* Ta5NbC6 [P-62m]: PET-OMAD-S (machine-learned potential) elastic tensor component C44 140.9 GPa, maximum phonon frequency at Γ (simulation cell) 776.3 cm⁻¹, isotropic Poisson ratio (VRH) 0.298, isotropic aggregate V_P 6.027 km/s, polycrystalline shear wave velocity 3.231 km/s, Debye temperature (elastic) 469.6 K
* ordered Sn0.8Ge0.2Te [I4]: DFT-LDA cell volume per atom 29.8 Å³ per atom
* Cd2SnSiN4 [I-4]: HISS calculated bandgap 2.41 eV
* HfAuIn [F-43m]: GGA-PBEsol G_Hill 58.11 GPa, isotropic Young's modulus in the Voigt–Reuss–Hill (VRH) scheme 151.1 GPa, elastic tensor component C11 186.1 GPa, elastic tensor component C12 96.15 GPa, elastic tensor component C44 68.97 GPa
* VRuGe [P-6m2]: PET-MAD-S 1.6 (machine-learned potential) lowest q = 0 optical phonon frequency ν_opt (minus sign if imaginary) 42.90 cm⁻¹
* LiBaBi [P63/mmc]: GGA-PBEsol (remark: doubtful) orientationally averaged electronic relative permittivity ε_r,∞ 13.09, isotropic average of the lattice thermal conductivity tensor at room temperature 1.833 W/m-K, lattice contribution to the thermal conductivity normal to the c axis at room temperature 1.854 W/m-K, c-axis lattice thermal conductivity at room temperature 1.790 W/m-K, average lattice thermal conductivity of the isotopically pure crystal at room temperature 1.907 W/m-K, static refractive index n(0) averaged over directions 3.618
* CdAt2 [R-3m], at 1.5 GPa: r2SCAN+D3(BJ) (remark: without LO-TO splitting) ω_max(Γ) 127 cm⁻¹
* Sr2CrNbO6 [C2/m]: r²SCAN (remark: not the ground state; without LO-TO splitting) ω_max(Γ) 829 cm⁻¹
* Rb2AuBi [Cmcm], constrained to the Rb2AgBi lattice: GGA-PBEsol (remark: without LO-TO splitting) ω_max(Γ) 148 cm⁻¹
* chalcopyrite ZnSnN2, pressure: 2.5 GPa: GW (G0W0@r2SCAN) calculated minimum direct band gap 1.007 eV
* Pt3Pd5 [R-3m]: HISS cell volume per atom 14.8 Å³ per atom
* Cu3AsS4 [P-43m], +2.4% biaxial strain parallel to (001), zero out-of-plane strain: r²SCAN density of electronic states g(E) within roughly 0.2 eV on either side of the Fermi level 0.341 states/eV per atom, strain energy 10.90 meV atom⁻¹, direction-averaged in-plane stress σ_ip (positive for tension) 3.684 GPa